Computed values

| Compound | System | Functional | Remark | Result |
|---|---|---|---|---|
| InGaZnO₄ (amorphous) | Zn atom (bonded to 4 O; to 5 O without the defect; 3.59 Å from the defect) at an O vacancy holding two H (charge +2; as one H on metal and a hydroxyl; the missing O was bonded to 3 In; nearest metals In at 2.0 Å, In at 2.1 Å, In at 2.3 Å, Zn at 3.1 Å and In at 3.2 Å) | DFT-r2SCAN | not checked against measurements; a learned potential made the glass; without the cell's charged background, about 0.2 eV higher per unit of positive charge; with the core hole its sign may differ | initial-state Zn 1s binding-energy shift (relative to its element's mean in the defect-free film) 0.12 eV; initial-state Zn 1s binding-energy shift (relative to the same atom without the defect) 0.40 eV |
| free-standing (112) slab of tetragonal (P42/nmc) Hf₀.₅Zr₀.₅O₂ with 8 cation layers | indexed on a 3.6 × 3.6 × 5.2 Å cell, Hf and Zr in alternate planes, with 1 × (3 O replaced by 2 N) on each face per 37 Å² cell | r2SCAN+rVV10 | the same calculation in HSE06 missed its lab check; it may have no barrier to the lower form; only metastable; the k-mesh can miss a band edge | ionisation energy (from the bulk band edge, face with the higher vacuum level) 6.30 eV; ionisation energy (from the bulk band edge, face with the lower vacuum level) 6.22 eV |